When Y2TiN2 [Cmm2, orthorhombic] is calculated with DFT-r2SCAN, the E_f is -1.58 eV atom⁻¹.